First-principles data

MgCo5Ga4 (P4/mmm, No. 123) by r²SCAN => V/N 11.8 Å3/atom
Hg4SrZn3O8 (R-3m, No. 166) by MACE-MPA-0+D3(BJ) (machine-learned potential) => V/N 15.2 Å3/atom